DFT results

We ran r2SCAN+rVV10 on glassy As15S85 (at.%) (remark: a learned potential made the glass) and found that its phonon heat capacity C_v(100 K) in the harmonic approximation is 0.346 J/g·K, its phonon heat capacity C_v(150 K) in the harmonic approximation is 0.442 J/g·K, its phonon heat capacity C_v(200 K) in the harmonic approximation is 0.505 J/g·K, its phonon heat capacity C_v(250 K) in the harmonic approximation is 0.546 J/g·K, its phonon heat capacity C_v(300 K) in the harmonic approximation is 0.572 J/g·K and its phonon heat capacity C_v(400 K) in the harmonic approximation is 0.602 J/g·K.
We ran r2SCAN on interstitial Ru in amorphous HfO2 (mean over sites) (remark: the same calculation in HSE06 failed its lab check; a learned potential made the glass) and found that its transition level (3+/4+) above E_v is 0.74 eV, its triple donor level (2+/3+) above E_v is 1.39 eV, its double donor level (+/2+) above E_v is 2.39 eV, its donor level (0/+) above E_v is 2.63 eV and its transition level (0/2+) above E_v is 2.51 eV.
When glassy HfO2–Al2O3–La2O3–ZrO2 (57.9 mol% HfO2, 16.4 mol% Al2O3, 9.4 mol% La2O3, 16.4 mol% ZrO2) is calculated with r2SCAN+rVV10 (remark: a learned potential made the glass), the phonon heat capacity C_v(500 K) in the harmonic approximation is 0.410 J/g·K and the phonon heat capacity C_v(600 K) in the harmonic approximation is 0.425 J/g·K.
When glassy SnO2–Al2O3–SiO2–In2O3 (55.7 mol% SnO2, 19 mol% Al2O3, 17.7 mol% SiO2, 7.6 mol% In2O3) is calculated with r2SCAN+rVV10 (remark: a learned potential made the glass), the phonon heat capacity C_v(500 K) in the harmonic approximation is 0.560 J/g·K and the phonon heat capacity C_v(600 K) in the harmonic approximation is 0.584 J/g·K.
When amorphous Mg29Zn29Ga23Hf19 oxide is calculated with r2SCAN+rVV10 (remark: a learned potential made the glass; this method failed its lab check; its conductivities tend to be low), the thermal conductivity at 600 K from Allen-Feldman theory is 0.931 W/(m·K).
We ran r2SCAN on Sc on Si's site in amorphous Si2N2O (mean over sites) (remark: the same calculation in HSE06 failed its lab check in oxides; a learned potential made the glass) and found that its acceptor ionization energy (-/0) is 0.38 eV.
When glassy Sb44S56 (at.%) is calculated with r2SCAN with HSE06's shift (remark: a learned potential made the glass; this method failed a lab check: Tauc gap, between like materials), the calculated Tauc-plot optical bandgap is 1.562 eV.
When glassy SnO2–Ga2O3–ZnO (55.8 mol% SnO2, 21.2 mol% Ga2O3, 23 mol% ZnO) is calculated with r2SCAN+rVV10 (remark: a learned potential made the glass), the phonon heat capacity C_v(500 K) in the harmonic approximation is 0.499 J/g·K and the phonon heat capacity C_v(600 K) in the harmonic approximation is 0.515 J/g·K.
When C on O's site in amorphous Al2O3 (mean over sites) is calculated with r2SCAN (remark: the same calculation in HSE06 failed its lab check; a learned potential made the glass), the double donor level (+/2+) above E_v is 1.80 eV, the donor level (0/+) above E_v is 2.01 eV, the acceptor ionization energy (-/0) is 2.10 eV, the double acceptor level (2-/-) above E_v is 3.53 eV, the transition level (0/2+) above E_v is 1.90 eV and the transition level (-/+) above E_v is 2.05 eV.
When amorphous Ge21Sn12Se67 is calculated with r2SCAN+rVV10 (remark: a learned potential made the glass), the dens. is 4.478 g cm⁻³, the modulus of elasticity is 17.438 GPa, the mean coordination number (MCN) is 2.630, the average bond distance is 2.445 angstrom and the formation energy is -0.230 eV atom⁻¹.
We ran r2SCAN+rVV10 on glassy As13Sb32Te55 (at.%) (remark: a learned potential made the glass; its conductivities tend to be high) and found that its k_min(300 K) in the Cahill-Pohl model is 0.24 W/(m·K), its glass-limit thermal conductivity from Cahill's formula for T ≫ Θ_D is 0.24 W/(m·K), its longitudinal sound speed c_L is 2.23 km s⁻¹ and its shear-wave velocity V_S is 1.17 km s⁻¹.
When glassy SiO2–Al2O3 (77.3 mol% SiO2, 22.7 mol% Al2O3) is calculated with r2SCAN+rVV10 (remark: a learned potential made the glass; this method failed its lab check; its conductivities tend to be low), the thermal conductivity at 100 K from Allen-Feldman theory is 0.448 W/(m·K), the thermal conductivity at 150 K from Allen-Feldman theory is 0.634 W/(m·K), the thermal conductivity at 200 K from Allen-Feldman theory is 0.766 W/(m·K), the thermal conductivity at 250 K from Allen-Feldman theory is 0.862 W/(m·K), the thermal conductivity at 400 K from Allen-Feldman theory is 1.03 W/(m·K) and the thermal conductivity at 500 K from Allen-Feldman theory is 1.09 W/(m·K).
When glassy H7N25Si68 (mass density 2.479 g cm⁻³) is calculated with r2SCAN+rVV10 (remark: a learned potential made the glass), the modulus of elasticity is 136.067 GPa, the mean coordination number (MCN) is 3.716, the average bond distance is 2.095 angstrom, the formation energy is -0.272 eV atom⁻¹ and the hydrostatic pressure P is -0.293 GPa.
We ran r2SCAN+rVV10 on amorphous In78Al13Mg9 oxide (remark: a learned potential made the glass) and found that its average Born dynamical charge of aluminum is 2.79 e, its average Born dynamical charge of indium is 3.22 e, its average Born dynamical charge of magnesium is 2.05 e and its average Born dynamical charge of oxygen is -2.10 e.
We ran HSE06 on Zr vacancy in amorphous ZrO2 (mean over sites) (remark: this method missed its lab check; a learned potential made the glass) and found that its vertical transition level (-3 → -4) relative to the valence band maximum is 3.58 eV, its vertical defect level below E_c, charge state -3 to -4 is 1.63 eV, its vertical transition level (-4 → -3) relative to the valence band maximum is 0.53 eV and its vertical defect level below E_c, charge state -4 to -3 is 4.70 eV.
We ran r2SCAN+rVV10 on glassy Ge27As22Se51 (at.%) (remark: a learned potential made the glass) and found that its mass density ρ_m is 4.48 g cm⁻³.